According to r2SCAN+rVV10, Rb2YBiSe4 [P2/m] has a maximum phonon frequency of 212 1/cm, a zone-center wavenumber νLO of the highest longitudinal mode of 212 1/cm, an average phonon frequency ⟨ω⟩ of 109 1/cm, a Debye temperature from the first moment of the phonon density of states of 208 K, a largest gap in the vibrational density of states (VDOS) of 0 1/cm and a zero-point vibrational energy of 20.2 meV/atom.